First-principles data

When the (010) surface of Ni2GeSi (Pmc21) (11.5 Å film) is calculated with DFT-PBE, the average nearest-neighbor distance is 2.306 Å, the vertical distance between the film's topmost and bottommost nuclei is 10.01 Å and the minimum distance between any two atoms is 2.232 Å.

We ran MACE-MPA-0 (machine-learned potential) on orthorhombic Bi1 O2 Sc1 Se1 (Cmcm, No. 63) and found that its volume is 17.4 A^3/atom.

When the (110) facet of tetragonal As1 Nb1 (I41md, No. 109) (8.5 Å thick film) is calculated with TPSS, the electron affinity is 3.93 eV.

When GeSiN2O (Cm) is calculated with DFT (LDA), the volume is 12.6 A^3/atom.

When the (100) surface of TaNbN (P4/nmm) (6.2 Å film) is calculated with DFT-PBEsol, the workfunction is 3.70 eV.

When V_P[0] in orthorhombic Al1 B3 P2 Sb2 (Cmm2, No. 35) (32-atom supercell, referenced to the pure elements) is calculated with r2SCAN+D4 (remark: doubtful: it includes the strain energy of another functional's geometry), the defect formation energy is 0.91 eV.

When N_O (site 6 of 6) in orthorhombic ordered Hf0.25Zr0.75O2 (Pmm2, No. 25) (1-in-16 replacement) is calculated with DFT (LDA), the M_tot per cell is 1 μB and the max. atomic spin moment ms is 0.416 μB.

When SiSn (Cm) is calculated with HSEsol, the calculated VBM–CBM gap is 0.34 eV.